Simulation summary

r2SCAN meta-GGA run on monoclinic Na3Mn4O8 in C2/m finished: average volume per atom = 11.1 Å3/atom
HSE06 hybrid DFT run on xenotime YPO4 in I41/amd finished: calculated VBM–CBM gap = 7.82 eV [expt.: band gap = 8.1 eV]